DFT results

Q: What does r2SCAN+rVV10 give for a free-standing wurtzite (P6_3mc) ZnO(0001) slab with 7 cation layers (2×2 cell, with 2 × (OH⁻ added on the positive face and H⁺ added on the negative face), doped with 1 In for Zn and 1 N for O per 36 Å² cell, dopants in the outermost cation layer at the polarization's positive face) (remark: not checked against measurements)?
A: The smallest In-to-N distance r<sub>min</sub> is 2.25 Å and the change in bond vectors far from the dopant atoms (mean) is 0.01 Å.